Formula	Space group	System	Functional	Result
Cu2CdSiS2Se2	Fmm2	-	BLYP+D3	volume per atom 21.4 Å³ per atom
fluorite-type NiSi2	-	-1.5% equibiaxial strain in (001)	WC	calculated band gap Eg 0.00 eV